We ran GGA-PBEsol on alpha-cristobalite SiO2 [P41212] (+1% biaxial strain in the (100) plane) and found that its computed band gap is 5.5 eV. Experimentally, unstrained SiO2 (quartz, P3121) has a band gap of 9.0 eV (approximate).

We ran GGA-PBE on dirubidium molybdate [Fd-3m] and found that its min. optical phonon freq. at Γ (imag. as negative) is 16.88 1/cm.

When HfTa2TiO8 [Cmm2] is calculated with r2SCAN meta-GGA, the net spin moment is 0.2 μ_B/atom.

When TiBi2MgO6 [R-3] (-1.5% (0001) biaxial strain) is calculated with vdW-DF, the energy difference ΔE with respect to the unstrained lattice is 4.767 meV/atom and the mean in-plane stress σ∥ (positive = tensile) is -4.000 GPa.